{"formula": "AlGa5P6", "sg": "P31m", "xc": "HSE06+D3(BJ)", "remark": "doubtful: it includes the strain energy of another functional's geometry", "mixing energy relative to GaP and AlP in the P63mc structure [meV per atom]": 1.553}
{"formula": "Al5GaP6", "sg": "#157", "xc": "MACE-MPA-0 (machine-learned potential)", "mixing energy relative to GaP and AlP in the P63mc structure [meV per atom]": 2.229}